{"compound": "amorphous InGaZnO4 quenched at 270 K/ps", "system": "Ga atom (bonded to 4 O and 1 H; to 4 O without the defect; 1.57 Å from the defect) at an O vacancy holding one H (charge -1; as H on metal; the missing O was bonded to 2 In and 1 Ga; nearest metals Ga at 1.6 Å, In at 2.1 Å, In at 2.7 Å, Ga at 3.5 Å and Ga at 3.6 Å)", "method": "HSE06 on r2SCAN geometries", "remark": "such values missed their lab check; a learned potential made the glass; it may ionize in a larger cell; metals trap two of the electrons, and in HSE06 such forms are almost never as stable as charge +1", "⁷¹Ga NMR quadrupolar coupling parameter C_Q [MHz]": 27.4}
{"compound": "amorphous mixed oxide of indium, gallium and zinc in the atomic proportions 1:3:2", "system": "Ga atom (bonded to 4 O at 1.80 to 1.86 Å) (the higher in coupling of 2 such), defect-free, quenched sample 4", "method": "LAK on r2SCAN geometries", "remark": "such values missed their lab check; a learned potential made the glass", "⁷¹Ga NMR quadrupolar coupling parameter C_Q [MHz]": 19.8}
{"compound": "amorphous Ga2O3", "system": "Ga atom (bonded to 4 O; 3.50 Å from the defect) at an O vacancy (charge +2; the missing O was bonded to 3 Ga; nearest metals Ga at 2.3 Å, Ga at 2.4 Å, Ga at 2.7 Å, Ga at 3.0 Å and Ga at 3.3 Å)", "method": "HSE06 on r2SCAN geometries", "remark": "such values missed their lab check; a learned potential made the glass", "⁷¹Ga NMR quadrupolar coupling parameter C_Q [MHz]": 33.1}